Crystal & Symmetry & Case & Method & Remark & Result \\
\hline
calcium magnesium antimonide (CaMg2Sb2) & P-3m1 & - & r²SCAN & - & mean electron mass 0.31 electron masses \\
ordered Ge0.25Si0.75 & P3m1 & - & PBE & - & lattice constant a 3.896 Å; lattice constant c 6.436 Å; density 3.079 g/cm³; mean distance to the nearest neighbour 2.386 Å; mean distance from Ge to its 4 nearest neighbours 2.410 Å \\
ordered AlSb0.5As0.5 & P-4m2 & superlattice period 1 + 1 & PBE & - & volume 26.8 Å³ per atom \\
BiSbSeTe2 & - & freestanding sheet, bilayer, parallel stacking, Te over Se & r2SCAN+rVV10 & doubtful & electron affinity 4.39 eV \\
intermetallic FeMnPdNi & Pmmm & - & PBEsol & - & density of states within about 0.4 eV of the Fermi level 1.150 states/eV per atom; spin polarisation near the Fermi level -19.62 %; largest spin moment on one atom 3.256 μB \\
ordered In0.75Ga0.25As0.5P0.5 & R3m & superlattice period 1 + 1 & LDA & - & calculated band gap 0.00 eV \\
molybdenum telluride (MoTe2) & - & freestanding sheet, bilayer, one layer rotated by 180°, Te directly above Mo & rev-vdW-DF2 & - & lattice constant a 3.546 Å; mean distance to the nearest neighbour 2.737 Å; height between the outermost atoms 10.70 Å; spacing of the two layers' centres 7.064 Å \\
Y2GaN3 & P-3m1 & - & PBEsol & doubtful: it includes the strain energy of another functional's geometry & energy of formation -1.23 eV per atom \\
ordered CsSnI0.5Br2Cl0.5 & P4/mmm & superlattice period 2 + 2 & PBEsol & - & energy of formation -1.34 eV per atom \\
Mg3Sb2As4 & P-43m & - & rVV10 & - & energy of formation -0.11 eV per atom \\
iron iodide (FeI2) & - & freestanding sheet & HSEsol & doubtful: this k-mesh is coarse for a metal & work function 5.21 eV \\
Se2Te2VW & P3m1 & - & vdW-DF-C09 & - & volume 22.4 Å³ per atom \\